Task: estimate the r2SCAN+rVV10 result for monoclinic Cu₂SiS₃(010)/monoclinic Bi₂Ti₄O₁₁(100).
Answer: W_sep 0.46 J/m2, shortest distance across the interface 1.68 Å and interface dipole Δ 0.98 eV

Task: estimate the r2SCAN+rVV10 result for tetragonal ZnSnP₂(101)/tetragonal ZnSnAs₂(101), fit 3.
Answer: W_sep 1.71 J/m2, minimum film–substrate interatomic distance 2.37 Å and interface dipole Δ 0.11 eV

Task: estimate the r2SCAN+rVV10 result for CuAu(101) in contact with Si-terminated W₅Si₃(110) (W5Si3 structure).
Answer: W_sep 2.59 J/m2, metal–substrate work of adhesion W_a (not exceeding 2σ_metal) 2.59 J/m2, Young's contact angle 33 ° and interfacial separation 1.64 Å

Q: What does r2SCAN+rVV10 give for monoclinic ZrO₂(110)/tetragonal GeO₂(100)?
A: The W_sep is 0.95 J/m2, the shortest distance across the interface is 1.82 Å and the interface dipole Δ is -1.88 eV.

Q: What does r2SCAN+rVV10 give for orthorhombic PdSe₂(001)/orthorhombic LaOS(201)?
A: The W_sep is 0.43 J/m2, the shortest distance across the interface is 2.68 Å and the interface dipole Δ is 0.42 eV.

Task: estimate the r2SCAN+rVV10 result for cubic NbC(100)/tetragonal Pt₂Si(112).
Answer: W_sep 1.94 J/m2, shortest distance across the interface 2.01 Å and contact potential difference V_CPD -1.64 eV

Q: What does r2SCAN+rVV10 give for tetragonal Sn(110)/trigonal IrGe₄(0001)?
A: The W_sep is 1.98 J/m2, the shortest distance across the interface is 2.67 Å and the contact potential difference V_CPD is -0.11 eV.

Task: estimate the r2SCAN+rVV10 result for tetragonal CaWO₄(001)/tetragonal Si₃Ge(112) [diamond structure (110)].
Answer: W_sep 0.58 J/m2, shortest distance across the interface 1.75 Å and interface dipole Δ -1.31 eV